Computed values

Q: What does WC give for PtCo7 [Fm-3m] (remark: doubtful: it includes the strain energy of another functional's geometry)?
A: The energy of mixing from Co and Pt in the Fm-3m structure is -4.904 meV/atom.